First-principles data

Formula & System & Method & Remark & Adsorption energy E_ads (negative = exothermic) [eV] \\
\hline
ZnEt2 adsorbed on α-cristobalite SiO2(101) with 2.4 OSiMe3 and 2.4 OH per nm² & coverage 0.61 per nm², intact & RPA+rSE@PBEsol//r²SCAN+rVV10 & not checked against measurements; distant slab atoms move, so it may depend on the cell's size; one of several forms of this termination & -0.85 \\